Calculated properties

r2SCAN+rVV10 gives a free-standing (110) film of 4 cation layers cut from non-polar orthorhombic (Pbcn) ZrO2 (indexed on a 5.0 × 5.6 × 5.2 Å cell, with 2 H2O taken up on each face per 39 Å² cell) (remark: not checked against measurements; the Pbcn crystal isn't quite a minimum; it may have no barrier to the lower form; only metastable) an average Bader charge per cation in cation layer 1 from each surface, both sides averaged of 2.68 e and an average Bader charge per cation in cation layer 2 from each surface, both sides averaged of 2.68 e. r2SCAN+rVV10 predicts that an M-phase (P21/c) HfO₂ (1̄11) film with 5 layers of metal ions and vacuum on both sides (44 Å² surface cell, 4 HF added to each of the top and bottom faces) (remark: not checked against measurements) has an average Bader charge per cation in cation layer 1 from each surface, both sides averaged of 2.70 e, an average Bader charge per cation in cation layer 2 from each surface, both sides averaged of 2.65 e and an average Bader charge per cation in cation layer 3 from each surface, both sides averaged of 2.66 e. r2SCAN+rVV10 predicts that a free-standing (-101) film of 8 cation layers cut from monoclinic (P21/c) Hf0.5Zr0.5O2 (Hf and Zr in alternate planes, with 1 × (O added as a peroxide) on each face per 35 Å² cell) (remark: not checked against measurements) has a mean Bader charge of the cations in cation layer 1 from the higher-vacuum-level face of 2.60 e, a mean Bader charge of the cations in cation layer 2 from the higher-vacuum-level face of 2.67 e, a mean Bader charge of the cations in cation layer 3 from the higher-vacuum-level face of 2.66 e, a mean Bader charge of the cations in cation layer 4 from the higher-vacuum-level face of 2.66 e, a mean Bader charge of the cations in cation layer 5 from the higher-vacuum-level face of 2.66 e and a mean Bader charge of the cations in cation layer 6 from the higher-vacuum-level face of 2.66 e.